First-principles data

- monoclinic Ta6TeSe2 (C2/m): r²SCAN+rVV10 ω_p 1.88 eV, rms Fermi velocity ⟨v_F²⟩^(1/2) 1.94 ×10⁵ m/s, λ × ρ_0 31.2 ×10⁻¹⁶ Ω m², smallest principal plasma frequency 1.56 eV, Drude plasma energy (maximum over directions) 2.04 eV, resistivity–mean free path product along the best axis 27.2 ×10⁻¹⁶ Ω m²
- tetragonal Ti5VZn4 (P4/mmm): r²SCAN elastic stiffness C11 156 GPa, elastic stiffness C12 111 GPa, elastic stiffness C13 106 GPa, elastic stiffness C33 160 GPa, elastic stiffness C44 102 GPa, elastic stiffness C66 92.5 GPa
- orthorhombic La2CoRhGe4 (Amm2): r²SCAN number of electrons in occupied 4d states per Rh atom 8.4, normalized first moment of the occupied Rh 4d projected density of states about E_F -2.71 eV, number of electrons in occupied 4s states per Ge atom 1.4, normalized first moment of the occupied Ge 4s projected density of states about E_F -8.74 eV, number of electrons in occupied 4p states per Ge atom 2.8, normalized first moment of the occupied Ge 4p projected density of states about E_F -2.96 eV
- Y2CoCu3Ga4 (P-4m2): r²SCAN number of electrons in occupied 4s states per Ga atom 1.2, normalized first moment of the occupied Ga 4s projected density of states about E_F -6.70 eV, number of electrons in occupied 4p states per Ga atom 2.6, normalized first moment of the occupied Ga 4p projected density of states about E_F -2.81 eV
- trigonal RbKPuCl6 (P-31c): r²SCAN+rVV10 valence-band effective DOS at 300 K 3.9e+20 cm^-3, energy separation to the next valence band of the same spin 0.00 eV, energy offset to the valence-band maximum of the other spin channel 0.71 eV
- hexagonal CuS (P63mc): r²SCAN mean Cu Bader volume 12.6 Å³, mean S Bader volume 21.9 Å³
- Na2PbI4 (Cmmm): r²SCAN+rVV10 rigidity modulus 8.5 GPa, Young's modulus E 21.3 GPa, Poisson ratio 0.26, volumetric mass density 4.83 g/cc, hydrostatic bulk modulus 14.5 GPa, A_U 0.31
- VCr2Ru5 (Fmm2): r²SCAN net spin moment 0.00 μB per atom
- tetragonal MgIr4 (I4/m): r²SCAN B_0 267 GPa
- hexagonal BaRh2Zn3 (P6/mmm): r²SCAN wavelength of the dip in reflectivity 520 nm, reflectivity at the dip wavelength 42 %
- La6NiIr2 (P21/c): r²SCAN mean La Bader volume 29.6 Å³, mean Ni Bader volume 24.7 Å³, mean Ir Bader volume 35.2 Å³
- rhombohedral RbLaPo2 (R-3m): r²SCAN+rVV10 electron DOS mass m_de 1.5 m0, N_c at 300 K 4.5e+19 cm^-3, CB1–CB2 separation 0.79 eV, m_h* 0.68 m0, hole density-of-states effective mass 1.3 m0, valence-band effective DOS at 300 K 3.5e+19 cm^-3
- tetragonal Zr3Bi (I-4): r²SCAN mean Zr Bader volume 21.2 Å³, mean Bi Bader volume 32.9 Å³
- triclinic Pd2Al13 (P-1): r²SCAN hyperbolic bandwidth 0.00 eV, average imaginary part of the interband relative permittivity (800–2500 nm) 88
- monoclinic Ca11Fe2N10 (Cm): r²SCAN d_NN(Fe–N) 1.71 Å, d_NN(Ca–N) 2.29 Å
- monoclinic La2Cr2Ge2N (C2/m): r²SCAN nitrogen electric field gradient (V_zz) -0.56 ×10²¹ V/m², EFG asymmetry parameter η at the N site 0.11, modulus of the nitrogen nuclear quadrupole coupling e²Qq/h 0.275 MHz, highest N NQR frequency 0.214 MHz
- rhombohedral PdAuBi6 (R-3): r²SCAN+rVV10 Im ε_inter at ħω = 3 eV 11, Im ε_inter at ħω = 5 eV 3.7
- trigonal Ti6O2N (P-31m): r²SCAN modulus of the oxygen nuclear quadrupole coupling e²Qq/h 0.368 MHz, highest O NQR frequency 0.110 MHz, nitrogen electric field gradient (V_zz) -0.37 ×10²¹ V/m², EFG asymmetry parameter η at the N site 0.00, modulus of the nitrogen nuclear quadrupole coupling e²Qq/h 0.184 MHz, highest N NQR frequency 0.138 MHz
- tetragonal Mg3Ag13 (P4mm): r²SCAN (remark: metallic, and in good metals electrons carry most of the heat) B/G 2.85, longitudinal acoustic velocity 3.92 km s⁻¹, v_t 1.92 km s⁻¹, average elastic wave velocity v_m 2.15 km s⁻¹, T_D 247 K, minimum phonon thermal conductivity 0.64 W/(m·K)
- monoclinic CaBiO2F (P21/m): r²SCAN electron DOS mass m_de 2.8 m0, N_c at 300 K 1.2e+20 cm^-3, CB1–CB2 separation 0.25 eV, m_h* 1.3 m0, hole density-of-states effective mass 3.0 m0, valence-band effective DOS at 300 K 1.3e+20 cm^-3
- tetragonal NiZn3 (I4/mmm): r²SCAN d_NN(Ni–Zn) 2.59 Å, d_NN(Zn–Zn) 2.60 Å
- orthorhombic Rh2InSi (Pmmn): r²SCAN Rh 4d partial density of states at the Fermi level per eV per Rh atom 0.28, In 5s partial density of states at the Fermi level per eV per In atom 0.044, In 5p partial density of states at the Fermi level per eV per In atom 0.29, Si 3p partial density of states at the Fermi level per eV per Si atom 0.14
- orthorhombic EuCuScSeS2 (Cmcm), 151Eu Mössbauer resonance: r²SCAN chemical isomer shift of europium with respect to EuF3 -12.3 mm/s, signed quadrupole coupling constant (QCC) of Eu 6.39 mm/s, europium electric field gradient (V_zz) 5.08 ×10²¹ V/m², EFG asymmetry parameter η at the Eu site 0.86
- cubic FeNiAl2 (Fm-3m): r²SCAN rigidity modulus 106 GPa, Young's modulus E 257 GPa, Poisson ratio 0.21, volumetric mass density 5.91 g/cc, hydrostatic bulk modulus 150 GPa, A_U 0.58